At the HSE06 on r²SCAN geometries level, an O atom (bonded to 1 In, 1 Ga and 1 Zn; 3.07 Å from the defect) at an O vacancy holding one H (charge -1; as H on metal; the missing O was bonded to 1 In and 3 Zn; nearest metals In at 1.4 Å, Zn at 2.2 Å, Zn at 2.4 Å, Zn at 3.0 Å and In at 3.2 Å) in InGaZnO4 with an amorphous structure (remark: such values missed their lab check; a learned potential made the glass; metals trap two of the electrons, and in HSE06 such forms are almost never as stable as charge +1; includes a lasting rearrangement of the glass) shows a ¹⁷O QCC (C_Q) of 6.18 MHz.